Simulation summary

CuAl<sub>2</sub>Si<sub>2</sub>As<sub>5</sub> (space group #1), start: HSE06 by G₀W₀@HSE06 -> least direct gap by G0W0 from HSE06 2.00 eV, excess of the least direct gap over the band gap by G0W0 from HSE06 0.33 eV
KBe2AlO4 (space group P-3m1) by DFT (r2SCAN) -> density 3.43 g/cm³, cohesive energy 5.64 eV/atom
Li-Ni-Be compound LiNi<sub>2</sub>Be (space group #225), (210) surface plane, spin-paired calculation by DFT-PBEsol -> work function 3.55 eV
Mg4Ti5N9 (space group C2/m) by DFT (r2SCAN) -> density 4.41 g/cm³, energy above competing phases -3 meV/atom, cohesive energy 5.69 eV/atom, states at Fermi level 0.14 per eV per atom
Ti-Nb-Ru compound TiNbRu<sub>2</sub> (space group #65), (201) surface plane by DFT (r2SCAN) -> work function 4.49 eV
Sc3C4 (space group P4/n) by DFT (r2SCAN) -> net moment 0.00 μB/atom
lead cadmium fluoride PbCdF<sub>6</sub> (space group #148), (0001) surface plane by DFT (r2SCAN) -> surface energy 0.46 J/m2
tantalum zinc aluminum germanide Ta<sub>2</sub>Zn<sub>3</sub>Al<sub>14</sub>Ge (space group #166) by DFT (r2SCAN) -> energy of formation -0.02 eV/atom
barium hafnium titanium oxide Ba<sub>6</sub>Hf<sub>5</sub>TiO<sub>18</sub> (space group #65) by DFT (r2SCAN) -> net moment 0.00 μB/atom
Ni-Al compound NiAl<sub>9</sub> (space group #123), (102) surface plane, spin-paired calculation by DFT (r2SCAN) -> work function 4.10 eV
Ca5Sm2Rh (space group R-3m) by DFT (r2SCAN) -> mean ε2 of the transitions between bands from 800 to 2500 nm 22.6, mean absorption of a small sphere in water from 700 to 1350 nm 8.1 μm² per μm³, mean absorption of a small sphere in water from 400 to 700 nm 42.0 μm² per μm³
titanium carbide TiC<sub>4</sub> (space group #166) by r2SCAN with the coupling to phonons -> Sommerfeld coefficient γ in r2SCAN 2.73 mJ/(mol K²)
barium palladium titanium oxide Ba<sub>6</sub>PdTi<sub>2</sub>O<sub>11</sub> (space group #71) by hybrid DFT (HSE06) -> calculated band gap 3.53 eV
Sc<sub>3</sub>GeSe<sub>2</sub> (space group #71) by phonons alone in r2SCAN, at 300 K -> mean free path of electrons at 300 K in r2SCAN 10.3 nm
yttrium tantalum sulfide YTa<sub>3</sub>S<sub>6</sub> (space group #182) by r2SCAN+rVV10 -> volume 19.8 Å³/atom
Cs2HfF6 (space group P-3m1) by r2SCAN0 (remark: without LO-TO splitting) -> top optical phonon 595 cm-1
ordered Sr<sub>0.5</sub>Ca<sub>0.5</sub>NiH<sub>3</sub> (space group #123) by DFT (r2SCAN) -> volume 9.2 Å³/atom
HfZrO4 (space group P21), (111) surface by DFT (r2SCAN) -> surface energy 1.39 J/m2
titanium vanadium carbide Ti<sub>2</sub>VC<sub>3</sub> (space group #71) by DFT (r2SCAN) -> shear modulus 210 GPa, Young's modulus 505 GPa
gallium aluminum oxide GaAlO<sub>3</sub> (space group #148), (0001) surface plane by DFT (r2SCAN) -> surface energy 1.25 J/m2
Fe-Co compound Fe<sub>7</sub>Co<sub>2</sub> (space group #164) by DFT (r2SCAN) -> bulk modulus 195 GPa
Cu<sub>3</sub>HgZn<sub>2</sub>GaSiTe<sub>8</sub> (space group #3) by hybrid DFT (HSE06) -> energy of formation -0.37 eV/atom
LiAl3Si6 (space group Pmma) by DFT (r2SCAN) -> volume 18.4 Å³/atom
Ni-Pd compound Ni<sub>8</sub>Pd (space group #139) by phonons alone in PBEsol, with the spins held in order, at 300 K -> phonon-limited resistivity at 300 K 2.09 μΩ cm, phonon-limited mean free path of electrons at 300 K 63.1 nm
Cd4BeSe5 (space group I-4) by strained cells' stresses (r2SCAN+rVV10) -> longitudinal modulus, as AMSET was given it 84 GPa
NaTiPdAgBi<sub>2</sub> (space group #24), (001) surface plane by DFT (r2SCAN) (remark: may be polar) -> surface energy 0.59 J/m2
silver magnesium gallium selenide AgMg<sub>2</sub>GaSe<sub>4</sub> (space group #121) by r2SCAN+rVV10 -> lattice thermal conductivity in its best direction at 300 K by the Boltzmann equation in r2SCAN 2.44 W/(m K)
strontium digermanide (SrGe<sub>2</sub>) (space group #141) by DFT (r2SCAN) -> density 5.07 g/cm³, energy above competing phases 39 meV/atom, cohesive energy 3.72 eV/atom, states at Fermi level 0.36 per eV per atom
barium zinc nitride Ba<sub>2</sub>ZnN<sub>2</sub> (space group #139) by hybrid DFT (HSE06) -> calculated least direct gap 1.39 eV, density 5.43 g/cm³, energy above competing phases -14 meV/atom
Ti3Ni11H2 (space group Cmmm) by r2SCAN, harmonic -> lowest optical phonon at Γ (negative if imaginary) by r2SCAN 94 cm⁻¹, highest phonon at Γ without the LO shift by r2SCAN 825 cm⁻¹, lowest phonon among the waves that double the cell (negative if imaginary) by r2SCAN 48 cm⁻¹, most imaginary phonon (negative, or 0 if there is none) by r2SCAN 0 cm⁻¹, top of the phonon spectrum by r2SCAN 870 cm⁻¹, mean phonon frequency by r2SCAN 274 cm⁻¹
Tm<sub>2</sub>CdO<sub>2</sub>Cl<sub>4</sub> (space group #164) by r2SCAN+D4, from the elastic constants -> longitudinal sound speed of a polycrystal 3.12 km/s, shear sound speed of a polycrystal 1.74 km/s, Debye temperature from the elastic constants 184 K
ZnHfN2 (space group P3m1), temperature: 300, grain: 20, mass of: Hf, mass: 91.2 by Boltzmann equation in r2SCAN, with Hf's mass set to 91.2 -> share of the lattice thermal conductivity that is tunnelling between modes at 300 K by the Boltzmann equation in r2SCAN, with one element's mass changed 2.42 %, share of the heat-carrying phonons' scattering that is by four-phonon collisions at 300 K by the Boltzmann equation in r2SCAN, with one element's mass changed 9.4 %, free path beyond which half of the heat is carried at 300 K by the Boltzmann equation in r2SCAN, with one element's mass changed 24.5 nm, lattice thermal conductivity along a at 300 K by the Boltzmann equation in r2SCAN, with one element's mass changed 10.01 W/(m K), lattice thermal conductivity along b at 300 K by the Boltzmann equation in r2SCAN, with one element's mass changed 10.01 W/(m K), lattice thermal conductivity along c at 300 K by the Boltzmann equation in r2SCAN, with one element's mass changed 7.76 W/(m K)